Calculated properties

Q: What does r²SCAN+rVV10 give for the reaction AlEt3 → AlEt2* + Et* (AlEt3 = triethylaluminium) at a full inhibitor layer of aniline (bound by aniline → C6H6N* + ½ H2; 2.7 per nm²) on bare W(110) (1.48 nm² cell) (remark: an unconfirmed saddle)?
A: The dTS(Al–C), reacting atoms is 2.15 Å, the dTS(Al–W), reacting atoms is 2.99 Å and the dTS(C–W), reacting atoms is 2.73 Å.

Q: What does r²SCAN+rVV10 give for the reaction Al(iBu)3 → Al(iBu)2* + iBu* (Al(iBu)3 = triisobutylaluminium) at a full inhibitor layer of aniline (bound by aniline → C6H6N* + ½ H2; 2.6 per nm²), less one molecule per cell, on clean Mo(110) surface (cell footprint 1.54 nm²)?
A: The dTS(Al–C), reacting atoms is 2.60 Å, the dTS(Al–Mo), reacting atoms is 2.97 Å and the dTS(C–Mo), reacting atoms is 2.34 Å.